First-principles data

Calculations on Sn4AuAg3Sb4 [Pc] with PBEsol (remark: doubtful) yield a density of states N(E) averaged over approximately EF ± 0.4 eV of 0.390 states/eV per atom.
Calculations on a (100)-oriented slab of SrS3 (roughly 13 Å in thickness, outermost S sites occupied by O) with HSE06 (remark: doubtful: the cells may differ in a second way, such as a distortion that only some of them made, so their differences needn't come from the stated change) yield an electron affinity of 2.5 eV.